Simulation summary

SnSiC2 in P-4m2, +1% biaxial strain in the (100) plane, other dimensions held by LDA => energy relative to the unstrained cell 3.501 meV/atom, mean in-plane stress, positive in tension 4.504 GPa
SnGeO4 in Cmmm, +3% uniaxial strain along [001] by PBEsol => volume 11 Å³/atom
YCaBaPO6 in F-43m by PBE (remark: doubtful) => hole mass (harmonic mean over directions) 1.401 m_e
CdI2-type TiTe2 by PBE+D3(BJ) => density 6.678 g/cm³, mean distance to the nearest neighbour 2.748 Å, lattice constant a 3.695 Å, lattice constant c 6.375 Å, mean distance from the Ti site to its 6 nearest neighbours 2.748 Å; vs experiment: density = 6.28 g/cm³, a = 3.777, c = 6.498 Å (CdI2 type, X-ray diffraction)